{"compound": "(101)-oriented α-cristobalite SiO2 with 4.9 single surface silanol groups per square nanometer", "system": "etch step (*O)2HfF2 + H2O(g) → (*O)HfF2(OH) + *OH (H2O breaking the Hf-O back bond; once the site has reacted with 1 HF; Hf in place of the reacting Si atom; the site also has a dative bond to *OH), computational cell spanning 1.63 nm² in the surface plane", "method": "r2SCAN+rVV10", "remark": "charges from the smooth valence density", "total QTAIM charge of the gas-derived atoms with the reaction products adsorbed [e]": 0.09}
{"compound": "β-Si3N4(0001) with 6.0 OH and 6.0 NH per nm²", "system": "etch step (*N)2(*NH)SiF + HF(g) → (*N)2SiF2···*NH2 (HF adding across the Si-N back bond (to *NH), with a neighbouring group of the surface as the proton's relay), 1.50 nm² cell", "method": "r2SCAN+rVV10", "remark": "the surface is metastable, as it has a lower form; charges from the smooth valence density", "total QTAIM charge of the gas-derived atoms with the reaction products adsorbed [e]": -0.18}